Within r²SCAN+rVV10, BaIrCl₆ [C2/c] is found to have an Ir spin moment magnitude (with SOC) of 0.09 μB.
Within DFT-r2SCAN, Ba4TiIrO8 [Cmmm] is found to have an Ir spin moment magnitude (with SOC) of 0.06 μB.
Mn₃CrP₆Te₂O₂₄ [P1] was studied in r²SCAN+U, where its Cr spin moment magnitude (with SOC) equals 2.38 μB.
Li₂BaIrCl₈ [P-1] was studied in r²SCAN+rVV10, where its Ir spin moment magnitude (with SOC) equals 0.21 μB.
Within r²SCAN+rVV10, CsAgIrCl₆ [P312] is found to have an Ag spin moment magnitude (with SOC) of 0.02 μB, an Ir spin moment magnitude (with SOC) of 0.11 μB and a total spin magnetic moment with spin-orbit coupling of 0.25 μB per formula unit.
Within DFT-r2SCAN, Pt₃IrO₈ [P6₃mc] is found to have an Ir spin moment magnitude (with SOC) of 0.25 μB.
Within r²SCAN+U, NiIr₂F₉ [P321] is found to have an Ir spin moment magnitude (with SOC) of 0.02 μB.
Within DFT-r2SCAN, Ba₂IrF₈ [C2/m] is found to have an Ir spin moment magnitude (with SOC) of 0.04 μB.
Na₆PuO₆ [R-3] was studied in DFT-r2SCAN, where its Pu spin moment magnitude (with SOC) equals 0.00 μB and its total spin magnetic moment with spin-orbit coupling equals 0.00 μB per formula unit.
CaHfIrO₆ [P-31c] was studied in DFT-r2SCAN, where its Ir spin moment magnitude (with SOC) equals 1.08 μB and its O spin moment magnitude (with SOC) equals 0.16 μB.
Within DFT-r2SCAN, RbTlIrF₆ [P-31c] is found to have an Ir spin moment magnitude (with SOC) of 0.03 μB.
Within DFT-r2SCAN, PbY2IrO8 [Cmmm] is found to have an Ir spin moment magnitude (with SOC) of 0.16 μB and a total spin magnetic moment with spin-orbit coupling of 0.37 μB per formula unit.
Within DFT-r2SCAN, Rb₂PaIr₃O₁₂ [R-3m] is found to have an Ir spin moment magnitude (with SOC) of 0.62 μB.
MgIrBr₆ [C2/m] was studied in r²SCAN+rVV10, where its Ir spin moment magnitude (with SOC) equals 0.11 μB.